First-principles data

compound & system & method & remark & result \\
\hline
beta-Si$_{3}$N$_{4}$ (0001) with 6.0 OH and 6.0 NH groups per nm² & reaction aniline → NHPh* + H* (by N-H scission, opening one of the surface's Si-N bonds), 1.50 nm² surface unit cell & r²SCAN+rVV10 & the slab has a lower form & H–N bond length of the newly formed bond in the product 1.02 angstrom; N–Si bond length of the newly formed bond in the product 1.73 angstrom \\
pristine TiN(100) & reaction EtOH → C2H5O* + H* (by C-H scission, with the H going to the surface's N; EtOH = ethanol), 1.16 nm² surface unit cell & r²SCAN+rVV10 & - & H–N bond length of the newly formed bond in the product 1.03 angstrom \\
bare W(110) surface & reaction C4H10N* → C4H8 + NH2* at a full inhibitor layer of butylamine (bound by BuNH2 → C4H10N* + ½ H2; 6.1 per nm²), 1.48 nm² surface unit cell & r²SCAN+rVV10 & - & H–N bond length of the newly formed bond in the product 1.03 angstrom \\
otherwise bare GaN(10$\bar{1}$0) & reaction NH2* → NH* + H* (decomposition of an adsorbed fragment; the group's H moves to a surface N atom that is three or more bonds from its site, and its N atom bonds to a surface Ga atom that is two bonds from its site) at two bonded surface atoms (Ga-NH2 and N-H), surface cell area 1.32 nm² & r²SCAN+rVV10 & - & length of the newly formed H-N bond in the product 1.02 angstrom; length of the newly formed N-Ga bond in the product 1.94 angstrom \\
AlN(0001) with θ(NH$_{2}$) = 0.75 and θ(NH$_{3}$) = 0.25 per top-layer Al atom & reaction NH2* + aniline → NHPh* + NH3, 1.00 nm² surface unit cell & r²SCAN+rVV10 & the polar slab has an unscreened field & H–N bond length of the newly formed bond in the product 1.02 angstrom; Al–N bond length of the newly formed bond in the product 1.91 angstrom \\
bare cubic TaN(100), distorted & reaction BuPO3H2 → O2P(OH)Bu* + H* (by O-H scission, with the H going to the surface's N; BuPO3H2 = butylphosphonic acid), 1.54 nm² surface unit cell & r²SCAN+rVV10 & a structure isn't fully relaxed; the ideal slab's distortion is peculiar to this cell & H–N bond length of the newly formed bond in the product 1.03 angstrom \\
bare Mo(110) surface & reaction C4H10N* → C4H8 + NH2* at a full inhibitor layer of butylamine (bound by BuNH2 → C4H10N* + ½ H2; 5.9 per nm²), 1.54 nm² surface unit cell & r²SCAN+rVV10 & - & H–N bond length of the newly formed bond in the product 1.02 angstrom \\